Formula & Space group & System & Functional & Remark & Result & experimental value \\
\hline
HgZn2Se3 & P42/mnm & - & HSE06 & - & calculated band gap 1.6 eV & - \\
ScCu2KB2S6 & P-3 & - & HSE06 & without LO-TO splitting & highest zone-center phonon 848 cm⁻¹ & - \\
AlCa3Sb3 & Pnma & - & strained cells' levels (r2SCAN, without spin-orbit coupling) & - & holes' deformation potential 2.4 eV & - \\
ZnSb2 & Pna21 & - & r2SCAN & - & volume 31 Å³ per atom & - \\
Zr2Se3 & C2/m & - & r2SCAN+rVV10 & - & spin polarisation of the current, negative for the minority spin 0.00 %; root-mean-square Fermi velocity 5.05 10⁵ m/s; lowest plasma frequency of any direction 2.92 eV; resistivity times mean free path 19.0 10⁻¹⁶ Ω m²; resistivity times mean free path, along the best axis 16.6 10⁻¹⁶ Ω m²; resistivity times mean free path, along the worst axis 26.3 10⁻¹⁶ Ω m² & - \\
Ta2AsTe & P-6m2 & - & r2SCAN+rVV10 & - & formation energy -0.3 eV per atom & - \\
WCuBa2O6 & I4/mmm & - & r2SCAN+U & - & formation energy -2.5 eV per atom & - \\
Sn2ZrO6 & P42/mnm & temperature: 300 & Boltzmann equation in PET-MAD, on a structure that the potential relaxed and DFT didn't & - & mean lattice thermal conductivity at 300 K by the Boltzmann equation in a learned potential 25.76 W/(m K); lattice thermal conductivity in its best direction at 300 K by the Boltzmann equation in a learned potential 28.14 W/(m K); lattice thermal conductivity in its worst direction at 300 K by the Boltzmann equation in a learned potential 24.57 W/(m K); ratio of the best direction's lattice thermal conductivity to the worst's at 300 K by the Boltzmann equation in a learned potential 1.15; mean lattice thermal conductivity with one isotope of each element at 300 K by the Boltzmann equation in a learned potential 26.70 W/(m K); mean width of the phonons, as a share of their frequency, at 300 K by the Boltzmann equation in a learned potential 1.10 % & - \\
W2TaGeSi5 (001) surface & C2 & - & r2SCAN & - & surface energy 2.0 J/m² & - \\
Hf3ScN & Pmn21 & - & r2SCAN & - & ratio of the second-greatest to the greatest of the three principal plasma energies 0.83; share of sunlight that a flat surface absorbs 47 %; transmittance of daylight through a film 200 nm thick 0.00 %; plasmonic quality −ε1/ε2 at 555 nm 0.00; reflectance at 555 nm 48 %; contrast of the reflectance between polarisations at 555 nm 8 points & - \\
MgPo & P63/mmc & temperature: 300 & Boltzmann equation in r2SCAN+rVV10 & - & mean lattice thermal conductivity at 300 K by the Boltzmann equation in r2SCAN 1.59 W/(m K); lattice thermal conductivity in its worst direction at 300 K by the Boltzmann equation in r2SCAN 1.49 W/(m K); ratio of the best direction's lattice thermal conductivity to the worst's at 300 K by the Boltzmann equation in r2SCAN 1.20; mean width of the phonons, as a share of their frequency, at 300 K by the Boltzmann equation in r2SCAN 7.74 %; share of the lattice thermal conductivity that is tunnelling between modes at 300 K by the Boltzmann equation in r2SCAN 10.98 % & - \\
Zn2MnF6 & I4/m & - & r2SCAN+U & - & shear modulus 14 GPa; Young's modulus 40 GPa & - \\
ZnGa4As4S & R3m & - & r2SCAN & - & volume 22 Å³ per atom & - \\
gamma-GeTe & Pnma & - & r2SCAN+rVV10 & - & density 6.22 g/cm³; cohesive energy 3.29 eV/atom & GeTe (R3m): cohesive energy = 589 kJ/mol (heats of formation); GeTe (rhombohedral, R3m): density = 6.18 g/cm³ (300 K) \\
Cs2Ge2O3 & I213 & - & r2SCAN+rVV10 & - & volume 22 Å³ per atom & - \\
Pd8Ni4La & I4/mmm & - & PBEsol & - & mean spin polarisation of a current that phonons alone scatter 70 %; largest spin polarisation along any direction of a current that phonons alone scatter 72 %; size of the mean spin polarisation of a current that phonons alone scatter 70 %; phonon-limited resistivity at 300 K along the best direction 11.14 μΩ cm & - \\